| compound | case | theory | remark | shortest Si-O distance from the solute [Å] | shortest Si-Cu distance from the solute [Å] | Bader charge of the Si solute [e] | Voronoi volume of the Si solute [Å³] |
|---|---|---|---|---|---|---|---|
| Si segregant at the Al-terminated Cu(111)/α-Al2O3(0001) coincidence interface | most favorable segregation site, 1 solute per 0.72 nm², supercell with 13:4 surface cells, rotation angle 13.9°, in-plane strains in Al2O3 of -4.2% and -4.2% | r2SCAN | an idealized interface, with no sites tried inside the Al2O3 | 1.72 | 2.24 | 2.01 | 9.7 |